{"compound": "OH-terminated α-cristobalite SiO2(101) bearing 4.9 single Si–OH groups per square nanometer", "system": "surface O atom (bonded to H and Si, and to Hf of the adsorbate; level with the adsorbate-free surface's top heavy atom) beside the adsorbed product of the step O-Hf(NEtMe)3* + H → O-Hf(NEtMe)2(NMeCHMe)* + H2 (earlier: Hf(NEtMe)4 binds at O-H and loses NEtMe as HNEtMe), surface coverage 0.61 nm⁻²", "method": "r²SCAN ΔSCF on r²SCAN+rVV10 geometries", "remark": "its lab check passed, but had no case like this; the product may have lower forms; less sure, as electrons probably drifted into a level that the hole pulls down", "core-level O 1s binding energy (from the vacuum level of the adsorbate-free surface, calibrated to one measured line) [eV]": 538.96, "core-level O 1s binding-energy shift (relative to the substrate's own line) [eV]": 0.99, "final-state (screening) part of the O 1s shift (relative to the substrate's own line) [eV]": 0.09}
{"compound": "amorphous Al2O3 surface at a coverage of 7.2 OH per nm²", "system": "surface O atom (bonded to 3 Al; 3.0 Å below the adsorbate-free surface's top heavy atom) beside intact adsorbed Si(nPr)Cl3, surface coverage 0.90 nm⁻²", "method": "HSE06 ΔSCF on r²SCAN+rVV10 geometries", "remark": "its lab check passed, but had no case like this; one small patch, and a learned potential made the glass; the surface is metastable, as it has a lower form; at best metastable, as a reacted form is lower; a bond of the surface opens", "core-level O 1s binding energy (from the vacuum level of the adsorbate-free surface, calibrated to one measured line) [eV]": 535.59, "core-level O 1s binding-energy shift (relative to the substrate's own line) [eV]": -0.40}
{"compound": "hydroxylated monoclinic HfO2(-111), with 2.3 terminal OH and 2.3 bridging OH per nm²", "system": "surface O atom (bonded to 2 Hf, and to Hf of the adsorbate; 0.6 Å below the adsorbate-free surface's top heavy atom) beside the adsorbed product of the step O-H* + (O)2Hf(NMe2)2* → (O)3Hf(NMe2)* + HNMe2 (earlier: Hf(NMe2)4 binds at O-H and loses NMe2 as HNMe2, then the grafted group loses NMe2 as HNMe2 to another O-H), coverage 0.76 per nm²", "method": "PBEsol ΔSCF on r²SCAN+rVV10 geometries", "remark": "its lab check passed, but had no case like this; the product may have lower forms", "core-level O 1s binding energy (from the vacuum level of the adsorbate-free surface, calibrated to one measured line) [eV]": 535.29, "core-level O 1s binding-energy shift (relative to the substrate's own line) [eV]": -0.06}
{"compound": "bare Mo(110)", "system": "O atom (in C4O4W; bonded to C and W) of the adsorbed product of the step W(CO)5* → W(CO)4* + CO* (earlier: W(CO)6 dissociates at its bond to CO), coverage 0.89 per nm²", "method": "RPBE ΔSCF on r²SCAN+rVV10 geometries", "remark": "its lab check passed, but had no case like this; the product may have lower forms", "core-level O 1s binding energy (from the Fermi level, calibrated to one measured line) [eV]": 531.08}
{"compound": "non-crystalline HfO2 confined between the (001) faces of two TiN electrodes", "system": "O atom (bonded to 2 Hf at 1.98 to 2.04 Å and 1 Ti at 2.22 Å; 2.2 Å into the amorphous HfO2 from the electrode's outer plane) in a stack", "method": "r²SCAN ΔSCF", "remark": "atoms' shifts narrowly missed their lab check; one small model of the interface; the stack has a lower, rebuilt form; the oxide's binding energies are probably too high", "core-level O 1s binding energy (from the Fermi level, calibrated to one measured line) [eV]": 531.03}
{"compound": "2×1-reconstructed Si(100) slab with both atoms of every dimer singly H-terminated", "system": "O atom (in C3H6O2; bonded to H and C) of reacted EtCOOH (inserted into a surface Si-Si bond), surface coverage 0.85 nm⁻²", "method": "PBEsol ΔSCF on r²SCAN+rVV10 geometries", "remark": "other products may be lower", "core-level O 1s binding energy (from the vacuum level of the adsorbate-free surface, calibrated to one measured line) [eV]": 537.54}
{"compound": "adsorbate-free W(110)", "system": "O atom (bonded to 3 W of the surface; one of 2 alike) of reacted O2 (split into 2 × O (on W)), surface coverage 0.88 nm⁻²", "method": "RPBE ΔSCF on r²SCAN+rVV10 geometries", "remark": "its lab check passed, but had no case like this; other products may be lower", "core-level O 1s binding energy (from the Fermi level, calibrated to one measured line) [eV]": 530.58}
{"compound": "Ru(0001)-p(2×2)-O (θ = 1/4, hcp sites)", "system": "surface O atom (bonded to 3 Ru, and to Al of the adsorbate; 0.1 Å above the adsorbate-free surface's top heavy atom) beside intact adsorbed AlMe2Cl, surface coverage 0.99 nm⁻²", "method": "PBEsol ΔSCF on r²SCAN+rVV10 geometries", "remark": "its lab check passed, but had no case like this", "core-level O 1s binding energy (from the Fermi level, calibrated to one measured line) [eV]": 530.92}
{"compound": "pristine NiAl (110) facet", "system": "O atom (bonded to H and C, and to Al of the surface) of intact adsorbed HCOOH, surface coverage 1.08 nm⁻²", "method": "PBEsol ΔSCF on r²SCAN+rVV10 geometries", "remark": "its lab check passed, but had no case like this", "core-level O 1s binding energy (from the Fermi level, calibrated to one measured line) [eV]": 532.82}
{"compound": "a-Al2O3 on a-InGa3Zn2O8", "system": "mean line of the regular O atoms inside the amorphous InGa3Zn2O8 in a stack", "method": "r²SCAN ΔSCF on HSE06 geometries", "remark": "one small model of the interface", "core-level O 1s binding energy (from the valence band maximum of amorphous InGa3Zn2O8, calibrated to one measured line) [eV]": 528.86}
{"compound": "amorphous HfO2 and amorphous SiO2 between TiN(001) electrodes with 1.7 more O per nm²", "system": "O atom (bonded to 4 Hf at 2.08 to 2.49 Å; 3.6 Å from the defect's centre; 4.1 Å into the amorphous HfO2 from the electrode's outer plane) at interstitial N (2.1 Å into the amorphous HfO2 from the electrode's outer plane) in a stack", "method": "PBEsol ΔSCF on r²SCAN geometries", "remark": "atoms' shifts narrowly missed their lab check; one small model of the interface; includes a wider rearrangement of the stack; the oxide's binding energies are probably too high", "core-level O 1s binding energy (from the Fermi level, calibrated to one measured line) [eV]": 530.91}
{"compound": "adsorbate-free Ta(110)", "system": "O atom (in OH; bonded to H, and to 3 Ta of the surface) of reacted H2O (split into OH (on Ta) and H (on Ta)), surface coverage 0.81 nm⁻²", "method": "RPBE ΔSCF on r²SCAN+rVV10 geometries", "remark": "other products may be lower", "core-level O 1s binding energy (from the Fermi level, calibrated to one measured line) [eV]": 532.71}